First-principles data

Cs2Hg3Pb2S8 (P-1)
functional: HSE06
E_f: -0.46 eV per atom

In3Al2N2P3 (R3m)
functional: r2SCAN
E_f: -0.37 eV per atom

Ru2PtNi (Pmmm)
functional: HSE06
remark: doubtful: it includes the strain energy of another functional's geometry
E_f: 0.18 eV per atom

ZrHf2S3Se3 (P3m1)
functional: optB88-vdW
E_f: -1.65 eV per atom